At the transition-state theory with Eckart tunneling on ωB97M-V//ωB97X-D3(BJ) level, the gas-phase abstraction Sc(Me-amd)Cp2 + OH → Sc(CH3NC(CH2)NCH3)Cp2 + H2O (Me-amd: N,N'-dimethylacetamidinate) (remark: not checked against measurements) shows a log10 per-collision reaction probability (HPL, 100 °C) of -4.9, a log10 per-collision reaction probability (HPL, 200 °C) of -4.8, a log10 per-collision reaction probability (HPL, 300 °C) of -4.8 and a log10 per-collision reaction probability (HPL, 400 °C) of -4.7. At the transition-state theory with Eckart tunneling on ωB97M-V//ωB97X-D3(BJ) level, the gas-phase ligand exchange PtH(MeCp)(CH3)2 + BH3 → PtH2(MeCp)(CH3) + BH2CH3 (remark: not checked against measurements; a lower saddle may exist) shows a log10 per-collision reaction probability (HPL, 100 °C) of -14.5, a log10 per-collision reaction probability (HPL, 200 °C) of -12.4, a log10 per-collision reaction probability (HPL, 300 °C) of -11.0 and a log10 per-collision reaction probability (HPL, 400 °C) of -10.0. At the transition-state theory with Eckart tunneling on ωB97M-V//ωB97X-D3(BJ) level, the gas-phase protolysis WOCl4 + CH3CH2OH → WO(CH3CH2O)Cl3 + HCl (remark: this method missed its lab check on rates; overstated, as the saddle lies below the reactants) shows a log10 per-collision reaction probability (HPL, 100 °C) of -4.2, a log10 per-collision reaction probability (HPL, 200 °C) of -4.5, a log10 per-collision reaction probability (HPL, 300 °C) of -4.6 and a log10 per-collision reaction probability (HPL, 400 °C) of -4.7. At the transition-state theory with Eckart tunneling on ωB97M-V//ωB97X-D3(BJ) level, the gas-phase silylation Rh(hfac)(CO)2 + SiH2Cl2 → Rh(SiHCl2)(CO)2 + Hhfac (Hhfac: hexafluoroacetylacetone (enol), hfac: hexafluoroacetylacetonate) (remark: not checked against measurements) shows a log10 per-collision reaction probability (HPL, 100 °C) of -18.0, a log10 per-collision reaction probability (HPL, 200 °C) of -15.3, a log10 per-collision reaction probability (HPL, 300 °C) of -13.6 and a log10 per-collision reaction probability (HPL, 400 °C) of -12.3. At the transition-state theory with Eckart tunneling on ωB97M-V//ωB97X-D3(BJ) level, the gas-phase ligand exchange Rh(Me-amd)(CO)2 + SiH3N(CH3)2 → Rh(N(CH3)2)(CO)2 + SiH3N(C(CH3)(NCH3))(CH3) (Me-amd: N,N'-dimethylacetamidinate) (remark: not checked against measurements; in ωB97M-V at 300 °C it's limited by the products' separation, so only an upper bound) shows a log10 per-collision reaction probability (HPL, 100 °C) of -16.2, a log10 per-collision reaction probability (HPL, 200 °C) of -12.7, a log10 per-collision reaction probability (HPL, 300 °C) of -10.5 and a log10 per-collision reaction probability (HPL, 400 °C) of -9.1. According to transition-state theory with Eckart tunneling on ωB97M-V//ωB97X-D3(BJ), the vapor-phase conversion of RuCl4 into RuH(OH)Cl4 via H2O oxidative addition (remark: this method missed its lab check on rates; a ground state's spin is unsure; spin-contaminated; needs a change of spin, so may be far slower; may be far slower at low pressure; a path in another spin may be far faster) has a log_10 P_rxn per collision (triplet PES, T = 100 °C, high-pressure limit) of -42.3, a log_10 P_rxn per collision (triplet PES, T = 200 °C, high-pressure limit) of -34.0, a log_10 P_rxn per collision (triplet PES, T = 300 °C, high-pressure limit) of -28.5 and a log_10 P_rxn per collision (triplet PES, T = 400 °C, high-pressure limit) of -24.6. At the transition-state theory with Eckart tunneling on ωB97M-V//ωB97X-D3(BJ) level, the reaction of Cu(dmap)2 with OH in the gas phase to form Cu(CH3N(CH3)CHCH(CH3)O)(dmap) + H2O (dmap: 1-dimethylamino-2-propoxide) (remark: not checked against measurements; spin-contaminated; overstated, as the saddle lies below the reactants) shows a log10 per-collision reaction probability (HPL, 100 °C) of -4.1, a log10 per-collision reaction probability (HPL, 200 °C) of -4.2, a log10 per-collision reaction probability (HPL, 300 °C) of -4.3 and a log10 per-collision reaction probability (HPL, 400 °C) of -4.3. At the transition-state theory with Eckart tunneling on ωB97M-V//ωB97X-D3(BJ) level, the gas-phase protolysis Ti(CH3)Cl3 + HN(CH3)2 → Ti(N(CH3)2)Cl3 + CH4 (remark: this method missed its lab check on rates) shows a log10 per-collision reaction probability (HPL, 100 °C) of -13.4, a log10 per-collision reaction probability (HPL, 200 °C) of -11.9, a log10 per-collision reaction probability (HPL, 300 °C) of -10.9 and a log10 per-collision reaction probability (HPL, 400 °C) of -10.1. According to transition-state theory with Eckart tunneling on ωB97M-V//ωB97X-D3(BJ), the gas-phase protolysis TaH2Cl3 + H2 → TaH3Cl2 + HCl (remark: this method missed its lab check on rates) has a log10 per-collision reaction probability (HPL, 100 °C) of -20.5, a log10 per-collision reaction probability (HPL, 200 °C) of -16.7, a log10 per-collision reaction probability (HPL, 300 °C) of -14.3 and a log10 per-collision reaction probability (HPL, 400 °C) of -12.5. At the transition-state theory with Eckart tunneling on ωB97M-V//ωB97X-D3(BJ) level, the bimolecular gas-phase exchange RhCl3 + GeH4 → RhHCl2 + GeH3Cl (remark: not checked against measurements; in ωB97M-V at 300 °C it's limited by collisions, so only an upper bound; a ground state's spin is unsure; needs a change of spin, so may be far slower; another path, which needs no crossing of spins, may set the rate; overstated, as the saddle lies below the reactants) shows a log_10 P_rxn per collision (triplet PES, T = 100 °C, high-pressure limit) of 0.0, a log_10 P_rxn per collision (triplet PES, T = 200 °C, high-pressure limit) of 0.0, a log_10 P_rxn per collision (triplet PES, T = 300 °C, high-pressure limit) of -0.2 and a log_10 P_rxn per collision (triplet PES, T = 400 °C, high-pressure limit) of -0.4. At the transition-state theory with Eckart tunneling on ωB97M-V//ωB97X-D3(BJ) level, the gas-phase reaction between MoO2Cl2 and HCOOH yielding the addition product MoO(HCOO)(OH)Cl2 (remark: not checked against measurements; may be far slower at low pressure) shows a log10 per-collision reaction probability (HPL, 100 °C) of -8.0, a log10 per-collision reaction probability (HPL, 200 °C) of -7.6, a log10 per-collision reaction probability (HPL, 300 °C) of -7.2 and a log10 per-collision reaction probability (HPL, 400 °C) of -7.0. According to transition-state theory with Eckart tunneling on ωB97M-V//ωB97X-D3(BJ), the vapor-phase conversion of Pt(CH2CHCH2)2 into PtH(CH2CHCH2)2(SiH3) via SiH4 oxidative addition (remark: this method missed its lab check on rates; may be far slower at low pressure) has a log10 per-collision reaction probability (HPL, 100 °C) of -8.5, a log10 per-collision reaction probability (HPL, 200 °C) of -7.5, a log10 per-collision reaction probability (HPL, 300 °C) of -6.8 and a log10 per-collision reaction probability (HPL, 400 °C) of -6.3. At the transition-state theory with Eckart tunneling on ωB97M-V//ωB97X-D3(BJ) (ωB97X-V for some structures) level, the bimolecular gas-phase exchange RuCl4 + Al(C2H5)3 → Ru(C2H5)Cl3 + Al(C2H5)2Cl (remark: not checked against measurements; a ground state's spin is unsure; part of the path wasn't followed, so the barrier may be higher; overstated, as the saddle lies below the reactants) shows a log10 per-collision reaction probability (HPL, 100 °C) of -1.2, a log10 per-collision reaction probability (HPL, 200 °C) of -2.2, a log10 per-collision reaction probability (HPL, 300 °C) of -2.8 and a log10 per-collision reaction probability (HPL, 400 °C) of -3.2. At the transition-state theory with Eckart tunneling on ωB97M-V//ωB97X-D3(BJ) level, the gas-phase ligand exchange Rh(Me-amd)(CO)2 + AlCl3 → RhCl(CO)2 + Al(Me-amd)Cl2 (Me-amd: N,N'-dimethylacetamidinate) (remark: not checked against measurements; in ωB97M-V at 300 °C it's limited by collisions, so only an upper bound; overstated, as the saddle lies below the reactants; the pair may be trapped as a complex) shows a log10 per-collision reaction probability (HPL, 100 °C) of 0.0, a log10 per-collision reaction probability (HPL, 200 °C) of 0.0, a log10 per-collision reaction probability (HPL, 300 °C) of 0.0 and a log10 per-collision reaction probability (HPL, 400 °C) of 0.0. According to transition-state theory with Eckart tunneling on ωB97M-V//ωB97X-D3(BJ), the gas-phase protolysis Ir(CH2CHCHCH2)Cp + N2H4 → Ir(CH2CHCHCH2)(NH2NH) + CpH (remark: this method missed its lab check on rates) has a log10 per-collision reaction probability (HPL, 100 °C) of -26.7, a log10 per-collision reaction probability (HPL, 200 °C) of -22.3, a log10 per-collision reaction probability (HPL, 300 °C) of -19.3 and a log10 per-collision reaction probability (HPL, 400 °C) of -17.3. At the transition-state theory with Eckart tunneling on ωB97M-V//ωB97X-D3(BJ) level, the homogeneous gas-phase silylation step WBr5 + SiHCl3 → W(SiCl3)Br4 + HBr (remark: not checked against measurements; strong spin-orbit coupling is left out) shows a log10 per-collision reaction probability (HPL, 100 °C) of -23.8, a log10 per-collision reaction probability (HPL, 200 °C) of -20.1, a log10 per-collision reaction probability (HPL, 300 °C) of -17.6 and a log10 per-collision reaction probability (HPL, 400 °C) of -15.9.